formula; space group; case; theory; remark; result
Cd3Pt6CoNi2; C2/m; -; r2SCAN; -; "electronic density of states near the Fermi level (within about 0.4 eV) 0.598 states/eV per atom; spin polarisation in the vicinity of the Fermi level -48.03 %; G_Hill 67.30 GPa; Young's modulus E in the Hill approximation 180.2 GPa; maximum local spin moment 2.306 Bohr magnetons; Voigt-Reuss-Hill Poisson ratio ν_VRH 0.338"
Ca₄Ag₃AuAs₄; No. 44; using the Ca₄Ag₃AuP₄ cell parameters; LDA; -; electronic density of states near the Fermi level (within about 0.4 eV) 0.208 states/eV per atom
ScZrRuPt; I-4m2; -; r2SCAN; -; electronic density of states near the Fermi level (within about 0.4 eV) 0.639 states/eV per atom
ZnYAl₄; No. 164; -; vdW-DF3-opt2; -; electronic density of states near the Fermi level (within about 0.4 eV) 0.478 states/eV per atom
LaLuScMg₃; No. 139; -; r2SCAN; -; electronic density of states near the Fermi level (within about 0.4 eV) 0.998 states/eV per atom
Cu3CdZn2O6; P3m1; -; TASK; -; "electronic density of states near the Fermi level (within about 0.4 eV) 0.420 states/eV per atom; spin polarisation in the vicinity of the Fermi level -79.71 %; maximum local spin moment 0.643 Bohr magnetons"
Mg₄Cu₃AgAl₄; No. 10; -; r2SCAN; -; "electronic density of states near the Fermi level (within about 0.4 eV) 0.240 states/eV per atom; frequency of the highest optical mode at Γ in the computed cell 433.9 cm⁻¹; ΔH_mix relative to MgCuAl (Imma) and MgAgAl (Imma) 5.605 meV per atom"
Si₃P₄; No. 227; -; optB86b-vdW; doubtful; electronic density of states near the Fermi level (within about 0.4 eV) 0.367 states/eV per atom
La2Fe2Si2C; C2/m; -; r2SCAN+rVV10; -; electronic density of states near the Fermi level (within about 0.4 eV) 0.483 states/eV per atom
Ni₂AgAl; No. 69; -; HISS; -; "electronic density of states near the Fermi level (within about 0.4 eV) 0.255 states/eV per atom; frequency of the highest optical mode at Γ in the computed cell 291.2 cm⁻¹"
SrCu₅; No. 216; -; WC; -; "electronic density of states near the Fermi level (within about 0.4 eV) 0.472 states/eV per atom; frequency of the highest optical mode at Γ in the computed cell 305.0 cm⁻¹"
4Hb-tantalum disulfide; -; (112̄0) biaxial strain, ε_∥ = -2.25%, ε_⊥ = 0; MS-B86bl; -; electronic density of states near the Fermi level (within about 0.4 eV) 0.490 states/eV per atom
RhIn2; I4/mcm; -; BEEF-vdW; -; electronic density of states near the Fermi level (within about 0.4 eV) 0.527 states/eV per atom
Fe₆Co₂NiSi₃; No. 44; -; optB88-vdW; -; "electronic density of states near the Fermi level (within about 0.4 eV) 0.684 states/eV per atom; spin polarisation in the vicinity of the Fermi level -19.60 %; maximum local spin moment 2.568 Bohr magnetons"
Ni2PdCu3P6; R-3; -; PBEsol; -; "electronic density of states near the Fermi level (within about 0.4 eV) 0.378 states/eV per atom; G_Hill 28.14 GPa; Young's modulus E in the Hill approximation 79.26 GPa; frequency of the highest optical mode at Γ in the computed cell 346.3 cm⁻¹; ΔH_mix relative to NiCuP₂ (P3̄m1) and PdCuP₂ (P3̄m1) 13.18 meV per atom; Voigt-Reuss-Hill Poisson ratio ν_VRH 0.408"
ZrSe; P63/mmc; -; PBEsol; -; "electronic density of states near the Fermi level (within about 0.4 eV) 0.377 states/eV per atom; free-carrier plasma energy averaged over all directions 3.314 eV; unscreened plasma energy in the basal plane 3.272 eV; c-axis unscreened plasma energy 3.397 eV; bulk resistivity × MFP, directional mean 23.95 10⁻¹⁶ Ω m²; ab-plane ρ × λ 24.76 10⁻¹⁶ Ω m²"
ScZrCoZn; P4mm; -; WC; -; "electronic density of states near the Fermi level (within about 0.4 eV) 0.807 states/eV per atom; spin polarisation in the vicinity of the Fermi level 1.43 %; maximum local spin moment 0.862 Bohr magnetons"
TaWN2; P31m; -; LDA; doubtful; electronic density of states near the Fermi level (within about 0.4 eV) 0.512 states/eV per atom
Mg2ScWSO5; P1; -; SCAN+rVV10; -; electronic density of states near the Fermi level (within about 0.4 eV) 0.358 states/eV per atom
super-Cmcm indium antimonide; -; under uniaxial strain of +2.4% in the [001] direction, other dimensions fixed; r2SCAN; -; "electronic density of states near the Fermi level (within about 0.4 eV) 0.384 states/eV per atom; uniaxial stress (+ tensile, − compressive) 0.778 GPa"
MoCo₄Rh₂Ga; No. 123; -; HSE06; -; "electronic density of states near the Fermi level (within about 0.4 eV) 0.417 states/eV per atom; frequency of the highest optical mode at Γ in the computed cell 286.8 cm⁻¹; ΔH_mix relative to MoRh₆Ga (P4/mmm) and MoCo₆Ga (P4/mmm) 41.21 meV per atom"
ordered NbAs₀.₁₂₅P₀.₈₇₅; No. 35; biaxial ε_∥ = +1.6%, (010) plane; r2SCAN; -; "electronic density of states near the Fermi level (within about 0.4 eV) 0.241 states/eV per atom; strain energy per atom 7.936 meV per atom; mean in-plane normal stress in the tension-positive convention 4.802 GPa"
SnZr₃STe₇; No. 156; -; optB88-vdW; -; electronic density of states near the Fermi level (within about 0.4 eV) 0.336 states/eV per atom
Ta₃AlC₂ MAX phase; -; +1.5% axial strain in the [11̄00] direction; AM05; -; electronic density of states near the Fermi level (within about 0.4 eV) 0.209 states/eV per atom
ScCoIr₂B₂; No. 66; -; GAM; -; electronic density of states near the Fermi level (within about 0.4 eV) 0.485 states/eV per atom
ordered Zr₀.₅Ti₀.₅Si; No. 38; -; HSE06; -; "electronic density of states near the Fermi level (within about 0.4 eV) 0.301 states/eV per atom; ΔH_mix relative to ZrSi (Cmcm) and TiSi (Cmcm) 43.96 meV per atom"
ordered Ca₃Mg₀.₅Cd₁.₅In; No. 107; using the Ca₆MgCd₃Al₂ cell parameters; PBEsol; -; electronic density of states near the Fermi level (within about 0.4 eV) 0.582 states/eV per atom
Ta₂Nb₃W; No. 65; -; WC; -; electronic density of states near the Fermi level (within about 0.4 eV) 1.202 states/eV per atom
TiAgGa; No. 38; -; r2SCAN; -; "electronic density of states near the Fermi level (within about 0.4 eV) 0.690 states/eV per atom; free-carrier plasma energy averaged over all directions 3.676 eV; bulk resistivity × MFP, directional mean 13.99 10⁻¹⁶ Ω m²"
Ta₂TiSi₃C₆; No. 156; under +2.4% shear between [0001] and [112̄0]; HISS; -; "electronic density of states near the Fermi level (within about 0.4 eV) 0.233 states/eV per atom; strain energy per atom 1.147 meV per atom; shear stress component 1.515 GPa"
TiZn2Si; C2/m; -; r2SCAN; -; electronic density of states near the Fermi level (within about 0.4 eV) 0.312 states/eV per atom
PbGeSi; P-1; -; r2SCAN; -; "electronic density of states near the Fermi level (within about 0.4 eV) 0.108 states/eV per atom; frequency of the highest optical mode at Γ in the computed cell 412.2 cm⁻¹"